Computed values

According to GGA-PBEsol, Mg3BaS4 (space group Pm-3m) (remark: doubtful: the cell and its end members may not have kept one structure) has an E_mix (ref. MgS and BaS, both Fm-3m) of 334.2 meV/atom.
According to GGA-PBE, BaMgS2 (space group P4/mmm) (remark: doubtful: the cell and its end members may not have kept one structure) has an E_mix (ref. MgS and BaS, both Fm-3m) of 353.3 meV/atom.